First-principles data

r2SCAN+D3(BJ)-ATM gives Zr substituting for Hf in HfV2O7 in Pa-3 (1 in 4) a computed largest spacing between adjacent energy levels near the Fermi level of 3.037 eV and a computed energy gap between occupied and unoccupied states of 3.037 eV.
r²SCAN predicts that a molybdenum dopant on a scandium site (site 3 of 3) in O2Sc5 in P-1 (site fraction 1/20) has a D(E) averaged from about 0.4 eV below to about 0.4 eV above E_F of 0.874 states/eV per atom.
PET-OMat-S (machine-learned potential) predicts that a (100)-oriented B4CrW3 surface in Imm2 (7.7 Å thin film) has a surface energy γ of 3.46 J/m2.
r²SCAN gives O substituting for F in Sr5Pb3F in Fmmm (1 in 4) an a of 12.35 Å, a b of 12.36 Å, a c of 15.96 Å, an avg. dopant–NN distance (4 neighbors) of 2.369 Å and a change in average atomic volume of 0.298 %.
GGA-PBEsol predicts that O3TiV in P21/m has a net magnetization of 0.06 μ_B/atom.
LDA gives a neutral Sc vacancy (next to 2 C and 1 N) in Sc4CNSe2 in P2/m (32-atom cell, from the pure elements) (remark: doubtful: it includes the strain energy of another functional's geometry) a formation energy of 4.89 eV.
PET-OMat-S (machine-learned potential) predicts that Al4Fe3Mn2 in P-3m1 has an E_form of -0.24 eV/atom.
WC predicts that a zinc dopant on a platinum site (next to 8 Pt and 4 Rh) in Pt5Rh3 in I4/mmm (doped with 5% zinc) has a D(E) averaged from about 0.4 eV below to about 0.4 eV above E_F of 1.511 states/eV per atom.
TASK gives ordered In0.2Al0.8P0.4As0.6 in Imm2 a computed E_g of 2.13 eV.
HISS gives a niobium dopant on a selenium site in Br3Gd5O10Se2 in C2/m (site fraction 1/4) a computed energy gap between occupied and unoccupied states of 3.212 eV, a total magnetic moment per cell of 69 Bohr magnetons and a maximum local spin moment of 6.936 Bohr magnetons.
MS0 gives Cd substituting for In in Au6In in P4/mmm (1 in 4) (remark: doubtful: the k-mesh, or the interpolation on it, may be too coarse) a D(E) averaged from about 0.4 eV below to about 0.4 eV above E_F of 0.313 states/eV per atom.
SevenNet-l3i5 (machine-learned potential) predicts that B3Fe4 in C2/c has a mean atomic volume of 8.6 A^3/atom.
r²SCAN predicts that a (10-10)-oriented GaRh3Sc2 surface in P-3m1 (3.8 Å thin film) has an avg. NN distance r_NN of 2.527 Å, an extent of the slab's atomic coordinates along the surface normal of 2.912 Å and a minimum interatomic distance of 2.447 Å.
PBEsol+DMFT gives a neutral O vacancy (next to 1 Rh) in Ba4RhO6 in I4/mmm (33-atom cell) a maximum dynamically screened moment of a d shell in the paramagnetic state of 0.257 Bohr magnetons and a maximum short-time (τ = 0) d-shell moment of 1.214 Bohr magnetons.
PBEsol+SOC gives a neutral vacant oxygen site (next to 2 H) in CaH4O6Se in C2/c (24-atom simulation cell) a computed largest spacing between adjacent energy levels near the Fermi level of 4.464 eV and a computed energy gap between occupied and unoccupied states of 4.464 eV.
OFR2 gives a lutetium dopant on a molybdenum site (site 1 of 2) in MoN in P63/mmc (doped with 6.25% lutetium) a D(E) averaged from about 0.4 eV below to about 0.4 eV above E_F of 0.406 states/eV per atom.
revPBE0 predicts that a neutral vacant lead site (site 2 of 2) in O6Pb2SnTi in R3 (30-atom simulation cell) has a computed largest spacing between adjacent energy levels near the Fermi level of 3.711 eV and a computed energy gap between occupied and unoccupied states of 3.711 eV.
GGA-PBEsol predicts that Br4Cs2F2V in I4/mmm has a mean atomic volume of 31.9 A^3/atom.
HSE06 gives ordered Sn0.6Si0.4 in Cm a D(E) averaged from about 0.4 eV below to about 0.4 eV above E_F of 0.046 states/eV per atom.
r2SCANh gives a lithium dopant on a copper site in CuO3Si in Pmma (site fraction 1/8) (remark: not the ground state) a computed energy gap between occupied and unoccupied states of 0.300 eV, a total magnetic moment per cell of 6 Bohr magnetons and a maximum local spin moment of 0.725 Bohr magnetons.
r²SCAN gives Ni8Sn2Sb in Immm an E_form of -0.09 eV/atom.
HSE06 gives a (100)-oriented Mo7W5 surface in C2/m (6.7 Å thin film) (remark: doubtful) a D(E) averaged from about 0.2 eV below to about 0.2 eV above E_F of 0.607 states/eV per atom.
BEEF-vdW predicts that the (100) surface of YPt2GaGe in P4/nmm (8.3 Å film) (remark: doubtful) has a D(E) averaged from about 0.2 eV below to about 0.2 eV above E_F of 0.489 states/eV per atom.
HSE06 predicts that a film with its surfaces parallel to the (010) planes of La5RuSn2 (film thickness ~12 Å, plane indexed on the ordered lattice, Y replacing the outermost La atoms) has a D(E) averaged from about 0.2 eV below to about 0.2 eV above E_F of 0.776 states/eV per atom.